A neutral Ta-on-Nb antisite (site 2 of 2) in TaNb2BiO10 (Amm2) (28-atom cell) was studied in DFT (PBEsol), where its computed width of the largest electronic gap close to EF equals 1.131 eV and its computed ε(lowest unoccupied) − ε(highest occupied) equals 1.131 eV.